{"formula": "ordered In₀.₅Al₀.₂₅Ga₀.₂₅P", "sg": "Cm", "xc": "PW91", "remark": "doubtful: it includes the strain energy of another functional's geometry", "energy of mixing from InGaP2 and InAlP2 in the Cm structure [meV/atom]": 0.790}